According to DFT (PBEsol), Al2PAsO8 (Cmmm) (on the lattice of Al2PSbO8) (remark: doubtful) has a static dielectric constant of 15.
According to DFT (r2SCAN), ordered Na₀.₂₅Li₀.₇₅Cl₀.₇₅Br₀.₂₅ (Pm3̄m, no. 221) has a static dielectric constant of 58.
According to DFT (PBEsol), LiTaO₂ (P6₃/mmc, no. 194) has a static dielectric constant of 14.
According to DFT (PBEsol), Rb₂MgH₄ (I4/mmm, no. 139) (at the lattice parameters of Cs₂MgH₄) has a static dielectric constant of 9.
According to DFT (PBEsol), ordered Sc₀.₅In₀.₂₅Ga₀.₂₅N (Amm2, no. 38) has a static dielectric constant of 13.
At the SOGGA level, CsZnBiBr6 (P312) (on the lattice of CsCdBiBr6) shows a static dielectric constant of 11.
According to DFT (PBEsol), BeMg₄S₅ (I4̄m2, no. 119) has a static dielectric constant of 7.
At the DFT (PBEsol) level, ordered Li₂ZrSe₁.₅S₁.₅ (Cm, no. 8) (remark: doubtful) shows a static dielectric constant of 28.